{"formula": "a Si dangling bond (backed by one Ge, one O and one Si) near the interface of HfO2/SiO2 on Si0.5Ge0.5(001) strained to Si", "case": "0.7 Å into the Si0.5Ge0.5 from interface 1, the upper (001) face of Si0.5Ge0.5 against SiO2, total charge +1, reaction: Si-H + H on an anion → bare Si + H2", "xc": "DFT-r2SCAN", "remark": "one path at one site in one model; the same calculation in HSE06 missed its lab check", "energy of the initial state relative to the neutral dangling bond alone, H2 in the gas and a hole at the valence edge of Si0.5Ge0.5 [eV]": 0.38, "energy of the transition state relative to the neutral dangling bond alone, H2 in the gas and a hole at the valence edge of Si0.5Ge0.5 [eV]": 0.57, "energy of the final state relative to the neutral dangling bond alone, H2 in the gas and a hole at the valence edge of Si0.5Ge0.5 [eV]": 0.29}